r²SCAN with HSE06 band edges predicts that Ni on Hf's site in HfO2 in P42/nmc (remark: less sure for a partly filled d or f shell; an unsure finite-size correction; the host's gap may be too narrow; this method missed its lab check) has a charge-state transition level (+6/+5) referenced to the VBM of 1.08 eV and a charge-state transition level (+6/+5) under the CBM of 5.28 eV.
PBEsol ΔSCF on r²SCAN+rVV10 geometries gives an F atom (bonded to Ga of the surface; one of 2 alike) of reacted SF6 (split into F3S (with no bond to the surface) and 3 × F (on Ga)) on pristine GaAs (110) facet (coverage 0.74 per nm²) (remark: its lab check passed, but had no case like this; other products may be lower) an E_B(F 1s) (adsorbate-free surface E_vac = 0, calibrated to one experimental line) of 689.43 eV.
harmonic transition-state theory on RPBE//rev-vdW-DF2 gives SiH₂F₂(ads) → SiH₂F(ads) + F(ads) on Ti₅Si₃(0001) with mixed Si/Ti termination (remark: the program warned about an electronic state; the barrier may be too low, as DFT didn't follow the whole path) a base-10 logarithm of the forward reaction rate constant in s⁻¹ at 200 °C of 10.5, a base-10 logarithm of the forward reaction rate constant in s⁻¹ at 300 °C of 11.0, a base-10 logarithm of the forward reaction rate constant in s⁻¹ at 400 °C of 11.4, a 300 °C reverse rate constant per site at unit coverages, log10(k/s⁻¹) of 3.4 and a base-10 logarithm of the reactive sticking coefficient at 300 °C of 0.0.
r²SCAN+rVV10 predicts that a free-standing (110) film of 8 cation layers cut from monoclinic (P21/c) Hf0.5Zr0.5O2 (Hf and Zr in alternate planes, with 1 × (O replaced by 2 Cl) on each face per 38 Å² cell) (remark: not checked against measurements) has a mean bond length of Cl bound to 1 cation (at the face with the higher vacuum level) of 2.38 Å, a mean Bader charge of Cl bound to 1 cation (at the face with the higher vacuum level) of -0.65 e, a mean d(M–Cl_2c) on the higher-E_vac face of 2.61 Å, a mean Bader charge q_B of chlorine with 2 cation neighbours at the face where the vacuum level is higher of -0.68 e, a mean d(M–O_3c) on the higher-E_vac face of 2.09 Å and a mean Bader charge q_B of oxygen with 3 cation neighbours at the face where the vacuum level is higher of -1.29 e.